BaAgP [P63/mmc]
functional: HSE06 + spin-orbit coupling
undoped conductivity σ along lattice vector a divided by scattering time τ at 600 K: 0.0075 ×10¹⁸ per Ω m s
undoped conductivity σ along lattice vector a divided by scattering time τ at 900 K: 0.16 ×10¹⁸ per Ω m s
undoped conductivity σ along lattice vector c divided by scattering time τ at 600 K: 0.0018 ×10¹⁸ per Ω m s
undoped conductivity σ along lattice vector c divided by scattering time τ at 900 K: 0.034 ×10¹⁸ per Ω m s